DFT results

r2SCAN meta-GGA run on Ca4ThB10C10 (001) surface in P4/m (remark: on the Ca4Th side of (001), next to Ca and Th) finished: energy of CH4's fragments side by side in r2SCAN = -1.09 eV
r2SCAN meta-GGA run on TmIrGa (100) surface in Pnma (remark: on (100), nearest to Ir and Tm) finished: energy of CH4's fragments side by side in r2SCAN = -0.30 eV
r2SCAN meta-GGA run on Mo10Ru15Ir14Zn21 in C2/m, (001) surface (remark: on the second side of (001), nearest to Ru) finished: energy of CH4's fragments side by side in r2SCAN = 0.32 eV
r2SCAN meta-GGA run on EuPt2Si2 (103) surface in I4/mmm (remark: on (103), nearest to Si) finished: energy of CH4's fragments side by side in r2SCAN = 0.48 eV
r2SCAN meta-GGA run on HfNiP in Pnma, (210) surface (remark: on (210), nearest to Hf and Ni) finished: energy of CH4's fragments side by side in r2SCAN = -0.61 eV